Calculated properties

RhPTe in Pbca / r2SCAN+SOC / valence spin splitting 0.00 meV / valence spin splitting coefficient α 0.00 eV Å / conduction spin splitting 0.00 meV / conduction spin splitting coefficient α 0.00 eV Å
C5H4O2N4 in P-1 / r2SCAN+SOC / valence spin splitting 0.00 meV / valence spin splitting coefficient α 0.00 eV Å / conduction spin splitting 0.00 meV / conduction spin splitting coefficient α 0.00 eV Å